Simulation summary

[r²SCAN+rVV10] bare (10-10) face of GaN, surface Ga atom (bonded to 3 N, and to O of the adsorbate; 0.1 Å below the adsorbate-free surface's top heavy atom) beside intact adsorbed H2O2, adsorbate coverage of 1.01 per nm² (remark: at best metastable, as a reacted form is lower): smallest bonded Ga–N distance = 1.84 angstrom, longest Ga-N bond distance = 1.92 angstrom, interatomic distance of the Ga-O bond (substrate to adsorbate) = 2.05 angstrom